[r2SCAN] CrPS3 (space group P31m): net magnetic moment = 0.00 μB/atom
[r2SCAN+rVV10] CrLi₂Cl₄ (space group Cmmm, No. 65): net magnetic moment = 0.00 μB/atom
[r2SCAN+rVV10] KAgF2 (space group I41/amd): net magnetic moment = 0.00 μB/atom
[r2SCAN+rVV10] Pt₃Th₃Sb₄ (space group I4̄3d, No. 220): net magnetic moment = 0.00 μB/atom
[r2SCAN+U+rVV10] potassium nickel trichloride (space group P6₃/mmc, No. 194): net magnetic moment = 0.00 μB/atom
[HSE06] Sr₉P₅N₁₂ (space group C2/m, No. 12): net magnetic moment = 0.00 μB/atom
[r2SCAN] RuNiMnSi (space group F4̄3m, No. 216): net magnetic moment = 1.24 μB/atom
[r2SCAN+rVV10] LaSrNI₂ (space group C2/m, No. 12): net magnetic moment = 0.00 μB/atom